First-principles data

formula, system, method, remark, thermochemical threshold at 0 K [eV]
dissociation of an isolated ReO₂(OH) molecule into ReO(OH) and O⁻ upon capture of a free electron, -, B2GP-PLYP-D3(BJ)//ωB97X-D3(BJ), not checked against measurements, 5.80
"gas-phase dissociative ionization e⁻ + Ru(C4H6)(CO)3 → Ru(CO)3⁺ + 1,3-C4H6 + 2 e⁻", ligand: butadiene, PBE0-D3(BJ)//ωB97X-D3(BJ), not checked against measurements, 10.22